| Compound | Symmetry | Case | Functional | Remark | Result |
|---|---|---|---|---|---|
| rutile tin(IV) oxide | P4<sub>2</sub>/mnm, #136 | In-for-Sn substitution | HSE06 | a lower state may be missing; not checked against measurements | full width at half maximum of the emission band at 300 K for electron capture at charge 0 0.69 eV |
| rhombohedral moly disulfide | - | Ge-for-S substitution, on the 3a site with 3 Mo neighbours at a mean 2.40 Å | HSE06 | - | spectral width of the emission at T = 300 K (h⁺ capture, initial q = -2) 0.20 eV |